r2SCAN and r2SCAN+rVV10 predicts that AlMg2AgTe4 (space group I-42m) (remark: signs depend on the cell's orientation) has a Pockels tensor component r63 (electronic part) of 2.02 pm/V and a Pockels tensor component r41 (electronic part) of 2.10 pm/V. r²SCAN predicts that Ba2TeO5 (space group C2) (remark: signs depend on the cell's orientation) has a Pockels tensor component r22 (electronic part) of -0.45 pm/V, a Pockels tensor component r63 (electronic part) of -0.25 pm/V, a Pockels tensor component r52 (electronic part) of -0.23 pm/V, a Pockels tensor component r41 (electronic part) of -0.25 pm/V, a Pockels tensor component r32 (electronic part) of -0.24 pm/V and a Pockels tensor component r43 (electronic part) of -0.25 pm/V. r2SCAN and r2SCAN+rVV10 gives CsC4O3SF9 (space group P21) (remark: signs depend on the cell's orientation) a Pockels tensor component r32 (electronic part) of -0.22 pm/V, a Pockels tensor component r43 (electronic part) of -0.23 pm/V, a Pockels tensor component r63 (electronic part) of -0.05 pm/V, a Pockels tensor component r41 (electronic part) of -0.05 pm/V, a Pockels tensor component r61 (electronic part) of 0.01 pm/V and a Pockels tensor component r12 (electronic part) of 0.01 pm/V. r²SCAN gives Pb5Zr3Ti2O15 (space group Cm) (remark: signs depend on the cell's orientation) a Pockels tensor component r33 (electronic part) of 1.42 pm/V, a Pockels tensor component r62 (electronic part) of -0.54 pm/V, a Pockels tensor component r51 (electronic part) of 0.52 pm/V, a Pockels tensor component r42 (electronic part) of 0.01 pm/V, a Pockels tensor component r21 (electronic part) of -0.53 pm/V and a Pockels tensor component r13 (electronic part) of 0.49 pm/V.